Calculated properties

crystal & case & functional & remark & result \\
\hline
single aluminum adatom at an A-type step, with its square microfacet, on Ru(0001) & - & transition-state theory on RPBE with PBEsol's prefactor & the same calculation in r2SCAN+rVV10 missed its lab check on barriers & step-down hop rate per path at 25 °C 4.3e+07 s⁻¹; step-down hop rate per path at 100 °C 4.3e+08 s⁻¹; step-down hop rate per path at 250 °C 5.8e+09 s⁻¹; step-down hop rate per path at 400 °C 2.5e+10 s⁻¹ \\
H_O in a-InGaO (In:Ga = 1:1) & mean over 4 sites with 3 In + 1 Ga around the site & HSE06 hybrid DFT & a learned potential made the glass; not checked against measurements; leaves out levels buried in the valence band; some of its traps are shallow in r2SCAN, and may ionise in a larger cell & filled KS defect level referenced to the conduction-band minimum, charge -1 -0.96 eV \\
Al(CH3)Cl adsorbed on Mo(110) & - & rev-vdW-DF2 & this method missed its lab check; a pose with a barely broken bond is lower; some starts fell apart, so it may be short-lived & formation energy relative to Al(s), CH$_4$(g), HCl(g) and H$_2$(g) -1.84 eV \\
baddeleyite-type hafnium oxide & W in an interstitial position (W$_{i}$), charge +3, spin 1/2, about C1 symmetry, nucleus: O with 1 W at 2.05 Å and 4 Hf at 2.13 to 2.51 Å, 2.05 Å from the atom with the most spin & HSE06 hybrid DFT & - & isotropic hyperfine interaction with the oxygen-17 nucleus -6.00 MHz; oxygen-17 anisotropic hyperfine constant b, defined by A∥ = a + 2b -5.29 MHz; ¹⁷O quadrupolar coupling constant C$_Q$ -3.04 MHz; EFG asymmetry parameter η 0.83; atomic spin population (Voronoi partitioning) 0.039 electrons; s contribution to the site's PAW-sphere spin magnetisation 0.001 electrons \\